* hydroxylated w-ZnO(0001) with a bridging OH coverage of 5.6 nm⁻², surface Zn atom (bonded to 5 O; 1.1 Å below the adsorbate-free surface's top heavy atom; one of 2 alike) beside intact adsorbed MeOH, at a coverage of 0.92/nm²: PBEsol ΔSCF on r2SCAN+rVV10 geometries (remark: the slab has an unscreened polarization field; the slab's own field lowers the top's lines by roughly 0.2 eV against the substrate's; its calibration, in a metal, may not carry over; a bond of the surface opens) Zn 2p3/2 core-electron binding energy (CEBE) from the adsorbate-free substrate's vacuum level on a scale anchored to one measured line 1024.24 eV
* pristine surface of amorphous InGaZnO4, surface Zn atom (bonded to 3 O, and to N of the adsorbate; 1.5 Å below the adsorbate-free surface's top heavy atom; one of 2 alike) beside intact adsorbed SiMe2(NMe2)2, at a coverage of 0.86/nm²: r2SCAN ΔSCF on r2SCAN+rVV10 geometries (remark: its lab check passed, but had no case like this; one small patch, and a learned potential made the glass; its calibration, in a metal, may not carry over) Zn 2p3/2 core-electron binding energy (CEBE) from the adsorbate-free substrate's vacuum level on a scale anchored to one measured line 1027.47 eV